A neutral Fe vacancy (site 3 of 3) in Fe7Ir [I4/mmm] (32-atom cell) was studied in MS0, where its density of electronic states g(E) within roughly 0.4 eV on either side of the Fermi level equals 0.816 states/eV per atom, its DOS spin polarization near EF equals -5.55 %, its net spin magnetization integrated over the cell equals 74.52 μB and its largest local spin magnetic moment μ_spin equals 2.872 μB. Hf2V2C3N [No. 47] was studied in hybrid DFT (HSE06), where its density of electronic states g(E) within roughly 0.4 eV on either side of the Fermi level equals 0.404 states/eV per atom. Within r2SCAN+rVV10, Nb8FeS9 [No. 1] (pair arrangement: intermediate) is found to have a density of electronic states g(E) within roughly 0.4 eV on either side of the Fermi level of 0.531 states/eV per atom. An As-for-S substitution (next to 3 Pt) in ZrPt2S2Se4 [No. 156] (25% As doping) was studied in r2SCAN+rVV10, where its density of electronic states g(E) within roughly 0.4 eV on either side of the Fermi level equals 0.217 states/eV per atom. Within r2SCAN+SOC, a Ga-for-Zn substitution (site 2 of 5) in Ba2CuZn7 [No. 115] (14.3% Ga doping) is found to have a density of electronic states g(E) within roughly 0.4 eV on either side of the Fermi level of 0.517 states/eV per atom. Within DFT (PBEsol), Co substituting for Cr in HfNbCr4 [F-43m] (1 in 16) is found to have a density of electronic states g(E) within roughly 0.4 eV on either side of the Fermi level of 0.957 states/eV per atom. Within DFT-LDA, P substituting for Se (site 5 of 8) in TaSn2PtSe8 [P3m1] (1 in 32) is found to have a density of electronic states g(E) within roughly 0.4 eV on either side of the Fermi level of 0.287 states/eV per atom. Within DFT (r2SCAN), a neutral Ga-on-Sb antisite in RhGaSb [F-43m] (24-atom cell) is found to have a density of electronic states g(E) within roughly 0.4 eV on either side of the Fermi level of 0.434 states/eV per atom.